FeSbS [P21/c]; HSE06; electronic permittivity 19.3; refractive index 4.39; birefringence 0.629; reflectance below the gap 0.396; electronic polarisability 10.1 Å³ per formula unit
monoclinic SrCoTeO5 [C2/c]; HSE06; electronic permittivity 3.58; refractive index 1.89; birefringence 0.060; reflectance below the gap 0.095; electronic polarisability 12.0 Å³ per formula unit
cubic Cs2TlBiF6 [Fm-3m]; r²SCAN (remark: has imaginary modes); electronic permittivity 2.74; refractive index 1.66; birefringence 0.000; reflectance below the gap 0.061; electronic polarisability 20.6 Å³ per formula unit; highest polar longitudinal frequency 381 cm-1
trigonal Ba3CaGe2O8 [P-3m1]; HSE06; electronic permittivity 3.28; refractive index 1.81; birefringence 0.070; reflectance below the gap 0.083; electronic polarisability 23.3 Å³ per formula unit
rhombohedral ScTiO3 [R-3]; HSE06; electronic permittivity 4.97; refractive index 2.23; birefringence 0.072; reflectance below the gap 0.145; electronic polarisability 7.62 Å³ per formula unit
AuNb(PO4)2 [C2/m]; r²SCAN (remark: has imaginary modes); electronic permittivity 3.34; refractive index 1.83; birefringence 0.113; reflectance below the gap 0.086; electronic polarisability 20.2 Å³ per formula unit; highest polar longitudinal frequency 1241 cm-1
tetragonal Ba2Ag2SeSF2 [P4mm]; HSE06; electronic permittivity 4.70; refractive index 2.17; birefringence 0.241; reflectance below the gap 0.136; electronic polarisability 23.0 Å³ per formula unit
triclinic Rb2Li2SiO4 [P-1]; HSE06; electronic permittivity 2.56; refractive index 1.60; birefringence 0.020; reflectance below the gap 0.053; electronic polarisability 10.4 Å³ per formula unit
rhombohedral Mg2ZnMoO6 [R3]; HSE06; electronic permittivity 3.98; refractive index 2.00; birefringence 0.142; reflectance below the gap 0.110; electronic polarisability 13.0 Å³ per formula unit
trigonal Sr3Al2MoO9 [P-3m1]; HSE06; electronic permittivity 4.28; refractive index 2.07; birefringence 0.004; reflectance below the gap 0.121; electronic polarisability 21.2 Å³ per formula unit
orthorhombic SrAu2P4 [Fddd]; r²SCAN; electronic permittivity 11.5; ionic permittivity 7.21; refractive index 3.39; birefringence 0.700; reflectance below the gap 0.296; electronic polarisability 29.0 Å³ per formula unit
rhombohedral NiPtO3 [R-3]; r²SCAN+U and HSE06; electronic permittivity 6.22; ionic permittivity 3.18; refractive index 2.49; birefringence 0.149; reflectance below the gap 0.183; electronic polarisability 8.03 Å³ per formula unit
trigonal ThSnI6 [P-31c]; r²SCAN and r²SCAN+rVV10; electronic permittivity 5.64; ionic permittivity 12.7; refractive index 2.38; birefringence 0.049; reflectance below the gap 0.166; electronic polarisability 50.4 Å³ per formula unit
monoclinic Na2ZrSe3 [C2/m]; r²SCAN; electronic permittivity 6.51; ionic permittivity 13.2; refractive index 2.55; birefringence 0.438; reflectance below the gap 0.191; electronic polarisability 22.2 Å³ per formula unit
orthorhombic MnAlF5 [Cmcm]; HSE06; electronic permittivity 2.03; refractive index 1.43; birefringence 0.017; reflectance below the gap 0.031; electronic polarisability 5.17 Å³ per formula unit
orthorhombic CsHoZnSe3 [Cmcm]; HSE06; electronic permittivity 4.93; refractive index 2.22; birefringence 0.284; reflectance below the gap 0.144; electronic polarisability 23.8 Å³ per formula unit